DFT results

Task: estimate the r2SCAN+rVV10 result for Ce-substituted Pca2₁ HfO2, 12.5% of cation sites ((111) film at +2% biaxial strain, one quasi-random Hf28Ce4O64 cell, uniform polarization reversal with the polar and spacer layers swapping roles) (remark: this method missed its lab check; another path to the same state is lower; real films switch at far lower fields).
Answer: intrinsic coercive field from the path's steepest slope (forward) 12.7 MV/cm and intrinsic coercive field from the path's steepest slope (backward) 11.9 MV/cm

Task: estimate the optB88-vdW//rev-vdW-DF2 result for the reaction Ni(PF3)4* → Ni(PF3)3* + PF3* on Al/Ni-terminated NiAl(110) precovered with 4.9 C2H5 per nm² (1.64 nm² cell) (remark: the same calculation in rev-vdW-DF2 missed its lab check on clean surfaces' barriers; no saddle was found on the path).
Answer: energy of the proposed path's top above the adsorbed reactant 1.39 eV, energy of the proposed path's top relative to the gas-phase reactant 0.67 eV and energy of the proposed path's top less that on the clean surface, both relative to the gas 0.10 eV

Q: What does RPBE//r2SCAN+rVV10 give for the reaction Br(g) → Br(surface) on initially clean Ir(100) after adsorption of 3.4 Br atoms per nm² (1.18 nm² cell) (remark: r2SCAN+rVV10 missed its lab check)?
A: The mean reaction energy (from zero up to this coverage) is -2.60 eV.

Q: What does r2SCAN+rVV10 give for the reaction C=C + HBr → C(Br)-CH of one molecule with one C=C bond in hydrogenated amorphous carbon (a-C:H, 36 at.% H, C96H54 cell) (at one 1.37 Å bond picked for a low product, with the attacked C bonded to 1 H and 2 C, and the double bond's other C to 3 C at angles of 108° and 127° to the bond) (remark: not checked against measurements; the glass is a bond-switching model; other bonds change too; the molecule is no longer intact at the start)?
A: The energy of the molecule beside the bond before it reacts (relative to the free gas and the empty glass) is -1.55 eV.

Q: What does ωB97M-V/SMD//B3LYP-D4 give for the cleavage of the Si–O bond by HF in water for the Si(GeH3)3-OH cluster model of SiGe (3 further explicit waters, etchant at 1 mol/L, associative path) (remark: this method missed its lab check)?
A: The Gibbs energy barrier at 25 °C (largest rise from the reactants or any minimum reached first) is 62.0 kJ/mol, the log10 of the Eyring rate per bond in s⁻¹ (25 °C, 1 mol/L of etchant) is 1.9 and the log10 of the second-order Eyring rate constant per bond in L mol⁻¹ s⁻¹ (25 °C, dilute limit) is 1.9.

Q: What does LAK on r2SCAN geometries give for a Zn atom (neighbours O at 1.91, 1.94 and 2.03 Å; H at 1.64 Å; nearest metal Zn at 2.99 Å; 1.64 Å from the defect) at an O vacancy with one H 4.0 Å away (charge -1; as H on metal; the missing O was bonded to 2 Ga and 2 Zn; the metals nearest to the vacant site are Ga at 1.3 Å, Zn at 1.8 Å, Zn at 2.1 Å, Zn at 3.2 Å and Zn at 3.4 Å) in a-GaZnO (Ga:Zn = 1:1) (remark: such values missed their lab check; a learned potential made the glass; metals trap two of the electrons)?
A: The quadrupole coupling C_Q of ⁶⁷Zn is 16.7 MHz and the field-gradient asymmetry η is 0.81.

Task: estimate the DD-r2SCAN result for Au on the Zn site (AuZn) in ZnSe (in its lowest form at each charge) (remark: not checked against measurements).
Answer: transition level above valence band (0/-1) 0.87 eV, pressure coefficient of the transition level's height above the valence band (0/-1) 1 meV/GPa and pressure coefficient of the transition level's depth below the conduction band (0/-1) 69 meV/GPa
Experiment gives ZnSe (F-43m) a defect level above the valence band of 550 meV, or 0.55 eV (for Au, acceptor).

Task: estimate the optB88-vdW//rev-vdW-DF2 result for CH2C(C)CH2* → CH2C(C)CH* + H* on the Al-terminated D0₂₃ ZrAl3(110) surface (remark: not checked against measurements).
Answer: reaction energy (each species adsorbed separately) 0.12 eV

Task: estimate the TASK on r2SCAN geometries result for ZnO (P63mc) with Br on 1.39% of the O sites (5.9×10²⁰ cm⁻³) (periodic array of neutral dopants, at the undoped r2SCAN lattice, no spin-orbit coupling) (remark: not checked against measurements).
Answer: shift of the valence band edge on doping (aligned at the host's cores) -0.001 eV, spectral weight kept by the valence band edge 96 %, share of the valence band edge on Br 0.1 %, shift of the conduction band edge on doping (aligned at the host's cores) -0.021 eV, spectral weight kept by the conduction band edge 98 % and share of the conduction band edge on Br 0.5 %

Task: estimate the transition-state theory on HSE06-D3(BJ)//r2SCAN+rVV10 result for the etch step (*N)3SiF + HF(g) → (*N)2SiF2 + *NH (HF breaking the Si-N back bond) on NH2/NH-terminated β-Si3N4(10-10) (4.5 NH2/nm², 4.5 NH/nm²) (1.32 nm² cell) (remark: r2SCAN+rVV10 missed its lab check on barriers; a higher saddle may lie on the way).
Answer: log10 of the rate of crossing the barrier in s⁻¹ (from the gas at 1 Torr, per free site, 250 °C) -7.8, log10 of the rate of crossing the barrier in s⁻¹ (from the gas at 1 Torr, per free site, 600 °C) -3.7, log10 of the rate constant of crossing the barrier in s⁻¹ (from the adsorbed state, 25 °C) -20.5, log10 of the rate constant of crossing the barrier in s⁻¹ (from the adsorbed state, 250 °C) -6.3 and log10 of the rate constant of crossing the barrier in s⁻¹ (from the adsorbed state, 600 °C) 1.2

Task: estimate the r2SCAN ΔSCF on r2SCAN+rVV10 geometries result for a surface In atom (bonded to 3 P, and to Si of the adsorbate; 0.2 Å below the adsorbate-free surface's top heavy atom) beside the adsorbed product of the step Si2Cl6 → SiCl3* + SiCl3* (SiCl3 = trichlorosilyl) on bare InP(110) (coverage 0.68 per nm²) (remark: its lab check passed, but had no case like this; the product may have lower forms).
Answer: core-level In 3d5/2 binding-energy shift (relative to the substrate's own line) 0.08 eV, initial-state part of the In 3d5/2 shift (relative to the substrate's own line) -0.05 eV and final-state (screening) part of the In 3d5/2 shift (relative to the substrate's own line) 0.13 eV

Q: What does r2SCAN+rVV10 give for the etch step (*Ge)SiBr3 → *GeBr + SiBr2(g) (SiBr2 leaving) on Ge(111) surface with each topmost Ge atom bonded to one H atom (1.25 nm² cell) (remark: this method missed its lab check on desorption)?
A: The reaction energy (to the separated products) is 2.04 eV and the desorption energy of the gaseous product is 0.52 eV.